DFT results

Within r2SCAN+U, GaO8V3Zn2 [R-3, no. 148] (at a temperature of 300 K) is found to have a cubic-to-harmonic force ratio in percent at classical thermal displacements of 16, a percentage contribution of four-phonon processes to the scattering of heat-carrying phonons of 3 and a percent of lattice heat conduction due to interband phonon tunneling of 1.